Simulation summary

According to DFT (PBEsol), the (0 1 0) surface of Ba<sub>2</sub>AuCu (No. 38) (4.5 Å film) has a mean nearest-neighbor separation of 2.920 Å, a film thickness (nucleus to nucleus) of 3.120 Å and a minimum interatomic distance of 2.650 Å.
At the r2SCAN meta-GGA level, the (1 0 0) surface of FeCo<sub>5</sub>Ni<sub>12</sub> (No. 65) (10.4 Å film) shows a mean nearest-neighbor separation of 2.428 Å, a film thickness (nucleus to nucleus) of 8.869 Å and a minimum interatomic distance of 2.408 Å.
At the r2SCAN meta-GGA level, the (1 1 0) surface of In<sub>5</sub>S<sub>7</sub> (No. 12) (3.6 Å film) shows a mean nearest-neighbor separation of 2.456 Å, a film thickness (nucleus to nucleus) of 3.436 Å and a minimum interatomic distance of 2.368 Å.
At the DFT (PBEsol) level, a (001) film of Pb3S2Br2 (about 8 Å thick (on the ordered crystal's own axes), with I for the outermost Br) shows a mean nearest-neighbor separation of 2.861 Å, a distance between the outermost atomic planes of 5.978 Å and a substituent–host NN distance in the slab of 3.184 Å.
At the r2SCAN meta-GGA level, the (1 0 1) surface of ordered Ta<sub>0.2</sub>Nb<sub>0.8</sub>Mn (No. 123) (8.9 Å film) shows a mean nearest-neighbor separation of 2.494 Å, a film thickness (nucleus to nucleus) of 8.069 Å and a minimum interatomic distance of 2.350 Å.
According to HSE06 hybrid DFT, the (1 0 0) surface of Fr<sub>2</sub>Na<sub>3</sub>Br<sub>5</sub> (No. 12) (13.2 Å film) has a mean nearest-neighbor separation of 3.011 Å, a film thickness (nucleus to nucleus) of 11.29 Å and a minimum interatomic distance of 2.737 Å.
At the DFT (PBEsol) level, the (1 0 0) surface of Ti<sub>3</sub>Sn<sub>2</sub>N<sub>5</sub> (No. 12) (10.0 Å film) shows a mean nearest-neighbor separation of 1.996 Å, a film thickness (nucleus to nucleus) of 10.35 Å and a minimum interatomic distance of 1.871 Å.
At the r2SCAN meta-GGA level, the (010) surface of Sc3PTe (P21/m) (7.8 Å film) shows a mean nearest-neighbor separation of 2.713 Å, a film thickness (nucleus to nucleus) of 6.007 Å and a minimum interatomic distance of 2.592 Å.